Compound; Symmetry; Functional; Total magnetic moment per atom [μB/atom]
PbMo4Re2Se2S6; P-1; r2SCAN meta-GGA; 0.0
BaB2C8; P2_1/c, monoclinic; HSE06 hybrid DFT; 0.0